single Pt atom on suspended single-layer GaS with one V_S in the top face was studied in RPBE on r²SCAN+rVV10 geometries (remark: not checked against measurements; the path crosses beside the opening; a trap on the path costs more to leave), where its barrier to pass through the sheet from where it lands (from above) equals 3.45 eV and its barrier to pass through the sheet from where it lands (from below) equals 0.81 eV.

a lone tungsten (W) atom on free-standing pristine monolayer 1H-MoS2, lattice stretched 6% in both in-plane directions was studied in RPBE on r²SCAN+rVV10 geometries (remark: not checked against measurements; assumes that the spin changes freely), where its barrier to pass through the sheet from where it lands equals 2.41 eV.